crystal & symmetry & case & method & remark & result \\
\hline
bare cubic TaN(100), distorted & - & surface Ta atom (bonded to 5 N, and to C of the adsorbate; 0.6 Å below the adsorbate-free surface's top heavy atom; one of 2 alike) beside intact adsorbed hexafluoroacetylacetone (enol), coverage 0.65 per nm² & r²SCAN ΔSCF on r²SCAN+rVV10 geometries & its lab check passed, but had no case like this; the thin slab distorts; the surface is metastable, as it has a lower form; the slab is probably too thin, so it may be 0.4 eV off; its calibration, in a metal, may not carry over & core-level Ta 4f7/2 binding energy (from the Fermi level, calibrated to one measured line) 23.81 eV \\
H$_{2}$S adsorbed on H-terminated Si(111), with one H on each top Si atom & - & coverage 0.87 per nm², intact & CCSD(T)-corrected RPA+rSE//r²SCAN+rVV10 & not checked against measurements & adsorption energy (negative if bound) -0.13 eV \\
InGaZnO$_{4}$ & P2/m, monoclinic & zinc vacancy ($\mathrm{V_{Zn}}$), with its cations ordered, net spin 0 μB at charge 0 and 1 μB at charge -1, in a metastable form at charge 0 & HSE & one charge is never the lowest (negative U); may be a broken-symmetry spin state & transition level above valence band (0/-1) 0.71 eV; transition level below conduction band (0/-1) 2.31 eV \\
amorphous SiO$_{2}$ with 4.1 OH per 100 Å² of surface & - & bis(ethylcyclopentadienyl)ruthenium adsorbed on a full inhibitor layer of CF3COOH (bound by CF3COOH + OH* → C2O2F3* + H2O; 3.4 per nm²), 1.45 nm² cell, gas at 10 Pa & transition-state theory on HSE06-D3(BJ)//r²SCAN+rVV10 & not checked against measurements; crowded by its periodic images; one patch of a glass that a learned potential made; the slab has a lower form; with estimated vibrations & log10 of the equilibrium fractional coverage by the intact molecule, ignoring reactions (250 °C) -8.6 \\
dissociation of gaseous PbCl$_{3}$⁺ into PbCl$_{2}$ and Cl⁺ & - & - & ωB97M-V//ωB97X-D3(BJ) & not checked against measurements & dissociation energy at 0 K 4.84 eV \\
interstitial H in amorphous In-Ga-Zn oxide (In:Ga:Zn = 2:1:2) & - & 161-atom sample no. 4, Fermi level at the conduction band minimum, against ½H2 & HSE06 (relaxed in HSE06) & a learned potential made the glass; the activation energy is too high, to judge by measurements; corrected for the glass's own relaxation & lowest formation energy plus long-range migration barrier (charge +1) -0.12 eV \\
transformation of CH$_{3}$C(O)OOH plus GeHF(GeH$_{3}$)$_{2}$ into CH$_{3}$COOH plus GeF(OH)(GeH$_{3}$)$_{2}$ under aqueous conditions & - & undissociated molecules at 1 mol/L in pure water, no explicit solvent & LC-ωPBE-D3(BJ)/SMD//B3LYP-D4 & checked against only a few measurements & Gibbs energy of reaction at 25 °C -380.1 kJ/mol \\
amorphous HfO$_{2}$ with 6.7 OH per 100 Å² of surface & - & reaction O-H* + GaMe3 → O-GaMe2* + CH4 (GaMe3 = trimethylgallium), 1.19 nm² cell & rev-vdW-DF2//r²SCAN+rVV10 & not checked against measurements; one patch of a glass that a learned potential made & reaction energy (from the separated reactants to the adsorbed products) -2.12 eV; reaction energy (from the separated reactants to the separated products) -1.94 eV; desorption energy of the gaseous product 0.19 eV \\
a free-standing (001) film of 6 cation layers cut from tetragonal (P42/nmc) ZrO2 & - & indexed on a 3.6 × 3.6 × 5.2 Å cell, with 1 × (3 O replaced by 2 N) on each face per 26 Å² cell & r²SCAN on r²SCAN+rVV10 geometries & not checked against measurements; it may have no barrier to the lower form; only metastable & surface energy (mean of both faces, relative to the crystal and free NH3 and H2O at 0 K) 5.32 J/m²; energy relative to the bulk monoclinic (P21/c) phase and free NH3 and H2O at 0 K 1510.9 meV per cation; energy change from the bare film (per 3 O replaced by 2 N, taking up NH3 and giving off H2O, negative if favorable) 6.353 eV; magnitude of the difference between its faces' vacuum levels 0.01 eV \\
pristine Ru(0001) & - & tetrakis(dimethylamido)titanium adsorbed on a full inhibitor layer of aniline (bound by aniline → C6H6N* + ½ H2; 1.9 per nm²), 1.57 nm² cell & transition-state theory on rev-vdW-DF2//r²SCAN+rVV10 & not checked against measurements; with estimated vibrations & Arrhenius activation energy of molecular desorption (250 °C) 0.70 eV; log10 of the rate constant of molecular desorption in s⁻¹ (150 °C) 10.5; log10 of the rate constant of molecular desorption in s⁻¹ (250 °C) 12.1 \\
pristine W(100) & - & one impact of a neutral 15 eV He atom, incident along the normal, on a line that passes 1.27 Å from W at the top and 1.01 Å from W 1.5 Å below the top, slab at 0 K, depths below the host's highest atom, negative above it & r²SCAN molecular dynamics & one trajectory, not a mean & distance from the projectile to its nearest atom (at 0.5 fs) 3.51 Å; distance from the projectile to its nearest atom (at 2.9 fs) 2.91 Å; distance from the projectile to its nearest atom (at 5.3 fs) 2.35 Å; distance from the projectile to its nearest atom (at 7.8 fs) 1.83 Å; distance from the projectile to its nearest atom (at 10.4 fs) 1.45 Å; distance from the projectile to its nearest atom (at 13.5 fs) 1.48 Å \\
O_Al in RuAl(100) (Al termination, depth 5.8 Å) & - & O relaxes off the site & BEEF-vdW on rescaled rev-vdW-DF2 geometries & the same calculation in rev-vdW-DF2 missed its lab check on pure metals & substitution energy (O taken from gaseous H2O minus H2, Al returned to solid Al) 4.95 eV \\
clean TiN(100) & - & inhibitor layer of imidazole (bound by imidazole → C3H3N2* + ½ H2), 1.78 nm² cell & rev-vdW-DF2//r²SCAN+rVV10 & r2SCAN+rVV10 missed its lab check on layers' densities and losses & saturation coverage (until sites run out or further molecules gain over 0.6 eV less than the first) 3.9 molecules per nm² \\
an interstitial O2 molecule in amorphous In-Ga-Zn oxide (In:Ga:Zn = 1:3:6) & - & mean over sites beside voids & HISS & a learned potential made the glass; not checked against measurements, and a related check on crystals missed & transition level below conduction band (0/-2) 1.16 eV; transition level below conduction band (0/-1) 1.17 eV; transition level below conduction band (-1/-2) 1.14 eV \\
a-In–Ga–Zn–O with cation ratio In:Ga:Zn = 1:1:4 & - & Zn atom (bonded to 4 O at 1.90 to 2.02 Å), defect-free, quenched sample 1 & r²SCAN & such values missed their lab check; a learned potential made the glass & quadrupole coupling C_Q of ⁶⁷Zn -17.9 MHz; field-gradient asymmetry η 0.31 \\
amorphous-phase Ga$_{2}$O$_{3}$ & - & O atom (bonded to 3 Ga; 3.14 Å from the defect) at interstitial H (charge +1; as a hydroxyl; nearest metals Ga at 2.4 Å, Ga at 2.5 Å, Ga at 2.6 Å, Ga at 2.7 Å and Ga at 3.2 Å) & r²SCAN & not checked against measurements; a learned potential made the glass; without the cell's charged background, about 0.2 eV higher per unit of positive charge; with the core hole its sign may differ & initial-state O 1s binding-energy shift (relative to its element's mean in the defect-free film) 0.65 eV; initial-state O 1s binding-energy shift (relative to the same atom without the defect) 0.28 eV \\
monoclinic (P21/c) Hf0.5Zr0.5O2 with La on 6.25% of the cation sites, Sc on 6.25% of the cation sites and compensating vacancies on 3.12% of the O sites & - & stress-free, one quasi-random Hf14Zr14La2Sc2O62 cell & GGA-PBEsol & - & mean static permittivity (at fixed strain) 19.8; lowest principal static permittivity (at fixed strain) 17.0; middle principal static permittivity (at fixed strain) 20.4; highest principal static permittivity (at fixed strain) 22.0 \\
monoclinic (P21/c) Hf0.5Zr0.5O2 with Al on 12.5% of the cation sites, Si on 6.25% of the cation sites and compensating vacancies on 3.12% of the O sites & - & stress-free, one quasi-random Hf13Zr13Al4Si2O62 cell & HSE06 on r²SCAN+rVV10 geometries & not checked against measurements; the polar phase is strongly distorted & highest filled level relative to the polar Pca21 phase's (aligned at the anions) 0.01 eV; lowest empty level relative to the polar Pca21 phase's (aligned at the anions) 0.70 eV \\
bare Mo(110) & - & inhibitor layer of pentanenitrile (bound by BuCN → C5H8N* + ½ H2), 1.54 nm² cell, 0.7 molecules per nm² & r²SCAN+rVV10 & - & mean length of the C-Mo bonds to the surface 2.33 Å; mean length of the N-Mo bonds to the surface 2.11 Å; mean Bader charge of a molecule's largest adsorbed fragment -1.80 e; change in the cell's dipole moment from the uninhibited surface (positive if its positive end points outward) 0.43 e Å \\